According to derived from AMSET without the carriers' screening of phonons (r2SCAN's bands fitted to HSE06's, with spin-orbit coupling), and from the phonons' Boltzmann equation (r2SCAN+rVV10), HgIn2Te4 (P-42m, tetragonal) (temperature: 300) has a maximum p-type thermoelectric figure of merit at 600 K (κ_L scaled from 300 K) of 0.69.

According to derived from AMSET without the carriers' screening of phonons (r2SCAN's bands fitted to HSE06's, with spin-orbit coupling), and from the phonons' Boltzmann equation (r2SCAN+rVV10), ordered HgAs0.75P1.25 (P1, triclinic) has a maximum p-type thermoelectric figure of merit at 600 K (κ_L scaled from 300 K) of 0.8.

At the derived from AMSET without the carriers' screening of phonons (r2SCAN's bands fitted to HSE06's, with spin-orbit coupling), and from the phonons' Boltzmann equation (r2SCAN+rVV10) level, ordered Mg0.25Cd0.75Se (P-43m, cubic) shows a maximum p-type thermoelectric figure of merit at 600 K (κ_L scaled from 300 K) of 0.21.

At the derived from AMSET without the carriers' screening of phonons (r2SCAN's bands fitted to HSE06's, with spin-orbit coupling), and from the phonons' Boltzmann equation (r2SCAN+rVV10) level, NaPbLaTe3 (Imm2, orthorhombic) (temperature: 600, bands: hse06, carriers: holes, doping: 19) shows a maximum p-type thermoelectric figure of merit at 600 K (κ_L scaled from 300 K) of 0.65.

At the derived from AMSET without the carriers' screening of phonons (r2SCAN's bands fitted to HSE06's, with spin-orbit coupling), and from the phonons' Boltzmann equation (r2SCAN) level, Cu3Au3Nb2Se8 (R3m, rhombohedral) (temperature: 600, bands: hse06, carriers: holes, doping: 19) shows a maximum p-type thermoelectric figure of merit at 600 K (κ_L scaled from 300 K) of 2.85.

According to derived from AMSET without the carriers' screening of phonons (r2SCAN's bands fitted to HSE06's, with spin-orbit coupling), and from the phonons' Boltzmann equation (r2SCAN), CdZn2O3 (Cc, monoclinic) has a maximum p-type thermoelectric figure of merit at 600 K (κ_L scaled from 300 K) of 0.14.

At the derived from AMSET without the carriers' screening of phonons (r2SCAN's bands fitted to HSE06's, with spin-orbit coupling), and from the phonons' Boltzmann equation (r2SCAN+rVV10) level, Ba8Au4AsP3 (Pm-3m) (temperature: 600, bands: hse06, carriers: holes, doping: 19) shows a maximum p-type thermoelectric figure of merit at 600 K (κ_L scaled from 300 K) of 1.81.

At the derived from AMSET without the carriers' screening of phonons (r2SCAN's bands fitted to HSE06's, with spin-orbit coupling), and from the phonons' Boltzmann equation (r2SCAN) level, In4Ga3N7 (P31, trigonal) (temperature: 600, bands: hse06, carriers: holes, doping: 19) shows a maximum p-type thermoelectric figure of merit at 600 K (κ_L scaled from 300 K) of 0.060.

At the derived from AMSET without the carriers' screening of phonons (r2SCAN's bands fitted to HSE06's, with spin-orbit coupling), and from the phonons' Boltzmann equation (r2SCAN+rVV10) level, K4ZnBi2 (R-3m, rhombohedral) (temperature: 300) shows a maximum p-type thermoelectric figure of merit at 600 K (κ_L scaled from 300 K) of 0.25.

According to derived from AMSET without the carriers' screening of phonons (r2SCAN's bands fitted to HSE06's, with spin-orbit coupling), and from the phonons' Boltzmann equation (r2SCAN+rVV10), ordered HgAs0.5P1.5 (Pc, monoclinic) (temperature: 300) has a maximum p-type thermoelectric figure of merit at 600 K (κ_L scaled from 300 K) of 1.68.

According to derived from AMSET without the carriers' screening of phonons (r2SCAN's bands fitted to HSE06's, with spin-orbit coupling), and from the phonons' Boltzmann equation (r2SCAN), HgCd2ZnSb4 (P21) (temperature: 300) has a maximum p-type thermoelectric figure of merit at 600 K (κ_L scaled from 300 K) of 1.57.

According to derived from AMSET without the carriers' screening of phonons (r2SCAN's bands fitted to HSE06's, with spin-orbit coupling), and from the phonons' Boltzmann equation (r2SCAN+U), CsCuO (Pnma, orthorhombic) (temperature: 300) has a maximum p-type thermoelectric figure of merit at 600 K (κ_L scaled from 300 K) of 0.32.

At the derived from AMSET without the carriers' screening of phonons (r2SCAN's bands fitted to HSE06's, with spin-orbit coupling), and from the phonons' Boltzmann equation (r2SCAN+rVV10) level, LiHfZrIr2CuSn2 (R3m, rhombohedral) (temperature: 300) shows a maximum p-type thermoelectric figure of merit at 600 K (κ_L scaled from 300 K) of 2.74.

According to derived from AMSET without the carriers' screening of phonons (r2SCAN's bands fitted to HSE06's, with spin-orbit coupling), and from the phonons' Boltzmann equation (r2SCAN), ordered In0.25Ga0.75N (Cm, monoclinic) has a maximum p-type thermoelectric figure of merit at 600 K (κ_L scaled from 300 K) of 0.020.

At the derived from AMSET without the carriers' screening of phonons (r2SCAN's bands fitted to HSE06's, with spin-orbit coupling), and from the phonons' Boltzmann equation (r2SCAN+rVV10) level, CsGa5Te8 (I-4m2, tetragonal) (temperature: 300) shows a maximum p-type thermoelectric figure of merit at 600 K (κ_L scaled from 300 K) of 0.52.

According to derived from AMSET without the carriers' screening of phonons (r2SCAN's bands fitted to HSE06's, with spin-orbit coupling), and from the phonons' Boltzmann equation (r2SCAN), Zn2AuInTe4 (Pmn21, orthorhombic) has a maximum p-type thermoelectric figure of merit at 600 K (κ_L scaled from 300 K) of 0.93.

At the derived from AMSET without the carriers' screening of phonons (r2SCAN's bands fitted to HSE06's, with spin-orbit coupling), and from the phonons' Boltzmann equation (r2SCAN) level, CuAu3Ga2Al2Te8 (P-4, tetragonal) shows a maximum p-type thermoelectric figure of merit at 600 K (κ_L scaled from 300 K) of 2.03.

At the derived from AMSET without the carriers' screening of phonons (r2SCAN's bands fitted to HSE06's, with spin-orbit coupling), and from the phonons' Boltzmann equation (r2SCAN+rVV10) level, ordered SnTe0.2S0.8 (Cmc21, orthorhombic) (temperature: 300) shows a maximum p-type thermoelectric figure of merit at 600 K (κ_L scaled from 300 K) of 0.55.

At the derived from AMSET without the carriers' screening of phonons (r2SCAN's bands fitted to HSE06's, with spin-orbit coupling), and from the phonons' Boltzmann equation (r2SCAN+rVV10) level, chalcopyrite silver gallium ditelluride (temperature: 600, bands: hse06, carriers: holes, doping: 19) shows a maximum p-type thermoelectric figure of merit at 600 K (κ_L scaled from 300 K) of 0.84.

According to derived from AMSET without the carriers' screening of phonons (r2SCAN's bands fitted to HSE06's, with spin-orbit coupling), and from the phonons' Boltzmann equation (r2SCAN), ordered RuGe0.5Si0.5 (P21, monoclinic) (temperature: 600, bands: hse06, carriers: holes, doping: 19) has a maximum p-type thermoelectric figure of merit at 600 K (κ_L scaled from 300 K) of 0.76.

According to derived from AMSET without the carriers' screening of phonons (r2SCAN's bands fitted to HSE06's, with spin-orbit coupling), and from the phonons' Boltzmann equation (r2SCAN+rVV10), tungsten(IV) telluride (P63/mmc, hexagonal) (temperature: 300) has a maximum p-type thermoelectric figure of merit at 600 K (κ_L scaled from 300 K) of 0.31.

At the derived from AMSET without the carriers' screening of phonons (r2SCAN's bands fitted to HSE06's, with spin-orbit coupling), and from the phonons' Boltzmann equation (r2SCAN+U) level, AgCu3O2 (Cmce) (temperature: 300) shows a maximum p-type thermoelectric figure of merit at 600 K (κ_L scaled from 300 K) of 0.35.

At the derived from AMSET without the carriers' screening of phonons (r2SCAN's bands fitted to HSE06's, with spin-orbit coupling), and from the phonons' Boltzmann equation (r2SCAN+rVV10) level, BiSbTe3 (R3m) (temperature: 300) shows a maximum p-type thermoelectric figure of merit at 600 K (κ_L scaled from 300 K) of 0.77.

At the derived from AMSET without the carriers' screening of phonons (r2SCAN's bands fitted to HSE06's, with spin-orbit coupling), and from the phonons' Boltzmann equation (r2SCAN) level, AgZnGaS3 (Cm, monoclinic) shows a maximum p-type thermoelectric figure of merit at 600 K (κ_L scaled from 300 K) of 0.28.

At the derived from AMSET without the carriers' screening of phonons (r2SCAN's bands fitted to HSE06's, with spin-orbit coupling), and from the phonons' Boltzmann equation (r2SCAN) level, Cu3HgZn2GaSiTe8 (P2, monoclinic) shows a maximum p-type thermoelectric figure of merit at 600 K (κ_L scaled from 300 K) of 0.69.

At the derived from AMSET without the carriers' screening of phonons (r2SCAN's bands fitted to HSE06's, with spin-orbit coupling), and from the phonons' Boltzmann equation (r2SCAN) level, stannite AZTS shows a maximum p-type thermoelectric figure of merit at 600 K (κ_L scaled from 300 K) of 0.67.

At the derived from AMSET without the carriers' screening of phonons (r2SCAN's bands fitted to HSE06's, with spin-orbit coupling), and from the phonons' Boltzmann equation (r2SCAN+rVV10) level, CuAgAsP3 (P21/c, monoclinic) (temperature: 300) shows a maximum p-type thermoelectric figure of merit at 600 K (κ_L scaled from 300 K) of 2.18.

According to derived from AMSET without the carriers' screening of phonons (r2SCAN's bands fitted to HSE06's, with spin-orbit coupling), and from the phonons' Boltzmann equation (r2SCAN), CuAgP4 (P21, monoclinic) (temperature: 300) has a maximum p-type thermoelectric figure of merit at 600 K (κ_L scaled from 300 K) of 4.11.

According to derived from AMSET without the carriers' screening of phonons (r2SCAN's bands fitted to HSE06's, with spin-orbit coupling), and from the phonons' Boltzmann equation (r2SCAN+rVV10), CsIn5Te8 (P2) (temperature: 300) has a maximum p-type thermoelectric figure of merit at 600 K (κ_L scaled from 300 K) of 0.76.

According to derived from AMSET without the carriers' screening of phonons (r2SCAN's bands fitted to HSE06's, with spin-orbit coupling), and from the phonons' Boltzmann equation (r2SCAN+rVV10), CsCu2VTe4 (C2, monoclinic) (temperature: 600, bands: hse06, carriers: holes, doping: 19) has a maximum p-type thermoelectric figure of merit at 600 K (κ_L scaled from 300 K) of 0.77.

At the derived from AMSET without the carriers' screening of phonons (r2SCAN's bands fitted to HSE06's, with spin-orbit coupling), and from the phonons' Boltzmann equation (r2SCAN+rVV10) level, orthorhombic silver indium disulfide (temperature: 300) shows a maximum p-type thermoelectric figure of merit at 600 K (κ_L scaled from 300 K) of 0.86.

According to derived from AMSET without the carriers' screening of phonons (r2SCAN's bands fitted to HSE06's, with spin-orbit coupling), and from the phonons' Boltzmann equation (r2SCAN+rVV10), zirconium(II) iodide (P63/mmc, hexagonal) (temperature: 300) has a maximum p-type thermoelectric figure of merit at 600 K (κ_L scaled from 300 K) of 0.76.